DFT results

PBEsol gives the (0001) face of La₂Pd₆B (P3̄m1) (10.6 Å thick) a surface formation energy of 0.9 J/m2.
r²SCAN gives the (112̄0) face of Co₂Cu₅ (R3̄m) (6.2 Å thick) a surface formation energy of 2.0 J/m2.
PBEsol predicts that the (010) face of Zr₂O (Pnnm) (8.5 Å thick) has a surface formation energy of 2.5 J/m2.
HSE06 predicts that the (100) face of tetragonal MnRh₂Sb (6.1 Å thick) (remark: doubtful: it includes the strain energy of another functional's geometry) has a surface formation energy of 1.5 J/m2.
PBEsol gives the (100) face of Zr₂Sn (P4/nmm) (10.2 Å thick) a surface formation energy of 1.9 J/m2.
HSEsol predicts that the (001) face of CaYAgS₃ (P2₁/m) (8.8 Å thick) (remark: doubtful: it includes the strain energy of another functional's geometry) has a surface formation energy of 0.5 J/m2.
optB86b-vdW predicts that the (110) face of Nb₂Al₃ (C2/m) (9.7 Å thick) (remark: doubtful: it includes the strain energy of another functional's geometry) has a surface formation energy of 2.4 J/m2.
LDA gives the (101) face of MgHf₂Ir₃ (P4/mmm) (15.0 Å thick) (remark: doubtful: it includes the strain energy of another functional's geometry) a surface formation energy of 2.6 J/m2.
r²SCAN gives the (110) face of B2 CsH (10.5 Å thick) a surface formation energy of 0.2 J/m2.
PET-OMAD-S (machine-learned potential) gives the (112̄0) face of Hf₂CSe (R3m) (8.4 Å thick) a surface formation energy of 2.1 J/m2.
PET-OMAD-S (machine-learned potential) predicts that the (110) surface of RuRhZnSn (F-43m) (6.5 Å film) has a surface formation energy of 1.6 J/m2.
MACE-MPA-0 (machine-learned potential) predicts that the (001) face of Sc₂MoO₆ (P4₂/mnm) (13.9 Å thick) has a surface formation energy of 1.2 J/m2.